- PbZr3O (space group Cmcm): r²SCAN electric field gradient V_zz at Pb 16.3 ×10²¹ V/m², Pb-site field-gradient asymmetry parameter 0.88, electric field gradient V_zz at O 1.40 ×10²¹ V/m², O-site field-gradient asymmetry parameter 0.99, magnitude of e²qQ/h at the O site 0.868 MHz, highest O NQR frequency 0.230 MHz
- FeK3S3 (space group P21/c): r²SCAN avg. spin mag. moment per Fe (own + induced) 4.69 Bohr magnetons
- sinnerite (Cu6As4S9): r²SCAN shear modulus μ 29.4 GPa, Young's modulus (Y) 76.7 GPa, lateral contraction ratio ν 0.30, density 4.46 g/cm³, K 65.2 GPa, A^U 0.66; vs lab value: density = 4.46 g/cm³ (sinnerite, synthetic, calculated from cell, X-ray cell)
- ScFeRh4Ga2 (space group P4/mmm): r²SCAN average volume per atom 14.1 A^3/atom
- Nb3MgBi6O18 (space group P1): r²SCAN magnetic moment 0.04 μB per atom
- Y3Co2Si7 (space group Cmmm): r²SCAN density 4.89 g/cm³
- CdBa3Te2O9 (space group P-3m1): r²SCAN nearest-neighbour bond length d(Te–O) 1.95 Å, nearest-neighbour bond length d(Cd–O) 2.26 Å, nearest-neighbour bond length d(Ba–O) 2.99 Å
- PdLaP (space group P63/mmc): r²SCAN CIELAB lightness L* 73, colour parameter a* 1, colour coordinate b* 9, CIELAB chroma 9
- NpTe (space group Fm-3m): r2SCAN+rVV10 ⟨V_Bader⟩(Np) 24.2 Å³, ⟨V_Bader⟩(Te) 37.4 Å³
- FeCuCl4 (space group P-42c): r2SCAN+U+rVV10 nearest-neighbour bond length d(Fe–Cl) 2.23 Å, nearest-neighbour bond length d(Cu–Cl) 2.28 Å
- PaMn2YO8 (space group C2): r2SCAN+U local magnetic moment on Pa 0.04 Bohr magnetons
- Rh4Mg3Si (space group R-3m): r²SCAN (remark: metallic, and in good metals electrons carry most of the heat) B/G ratio 1.84, longitudinal sound velocity 5.96 km s⁻¹, shear wave velocity 3.34 km s⁻¹, Debye-averaged speed of sound 3.72 km s⁻¹, Debye temp. 460 K, glass limit of κ_lat 1.2 W m⁻¹ K⁻¹
- GaPdY (space group P-6m2): r²SCAN ε′(633 nm) -10, imaginary relative permittivity (2nk) at 633 nm 14
- Ba2LaV3O11 (space group P21/c): r²SCAN nearest-neighbour bond length d(V–O) 1.67 Å, nearest-neighbour bond length d(La–O) 2.39 Å, nearest-neighbour bond length d(Ba–O) 2.72 Å
- BaSiO3 (barium metasilicate) (space group C2/c): r²SCAN single-crystal elastic constant C46 2.9 GPa
- BaSr2(BO3)2 (space group C2/m): r²SCAN m_e* 0.68 m₀